- tetragonal niobium arsenide (NbAs) (I4₁md, No. 109), substrate-free layer, 0.68 nm thick, parallel to the (112) plane, asymmetric slab of 6 atomic layers, ordered N adlayer (3.2 atoms/nm²) on the Nb-terminated top surface: RPBE on rescaled r²SCAN geometries (remark: not checked against measurements) energy of adsorption per nitrogen atom from 1/2 N₂, negative when bound, neglecting zero-point vibrations -0.99 eV